{"compound": "Al2SbAs", "space_group": "P-4m2", "system": "N on Sb's site, an ordered alloy", "method": "DD-RSH-CAM", "r_min(N–Al), charge state q = 0 [Å]": 2.02, "nitrogen displacement from the lattice site in the 0 charge state [Å]": 0.01}